Computed values

ZrPtZn (space group P-62m) was studied in DFT (PBEsol), where its D_calc equals 11.47 g/cc, its average nearest-neighbor distance equals 2.669 angstrom, its a equals 7.175 angstrom, its lattice parameter c equals 3.425 angstrom and its average distance from the Zn site to its 4 nearest neighbors equals 2.617 angstrom. Within HSE06 hybrid DFT, cubic inverse perovskite Ca3GeO (+0.75% [001] uniaxial strain) (remark: without LO-TO splitting) is found to have a highest optical phonon frequency at Γ of 338 cm-1.